formula  symmetry  theory  result
TaFePd6  P4/mmm  r²SCAN  shortest Pd–Pd bond length 2.75 Å; Ta–Pd nearest-neighbor distance 2.75 Å; Fe–Pd nearest-neighbor distance 2.76 Å
ordered Ba0.5Ca0.5Au2In  No. 166  r²SCAN  5p orbital population per In atom (occupied states) 2.6; band center ε_5p − E_F of occupied In states -2.96 eV